Calculated properties

We ran HSE06 on r²SCAN geometries on Mg_Ga substitutional defect in the Ga core of a 60° full dislocation in GaAs (gallium arsenide) in F-43m, no. 216 (Burgers vector 1/2⟨110⟩, line along ⟨110⟩, glide plane (111), core structure: glide set, with a 5/7 ring and a single period, one defect per 16.0 Å of line) (remark: the same calculation in r2SCAN missed its lab check in Si; includes the potential of a charged line, which depends on the cell) and found that its E_b to the dislocation (q = -1, E_b > 0 attractive) is 0.70 eV. We ran ωB97X-D3(BJ) on the pre-reaction complex of the gas-phase ligand exchange MoO2F2 + AlCl3 → MoO2ClF + AlCl2F (spin multiplicity 1) and found that its Al–F separation for the bond created by the reaction is 4.18 Å and its Al–F Mayer BO (bond made in the reaction) is 0.00.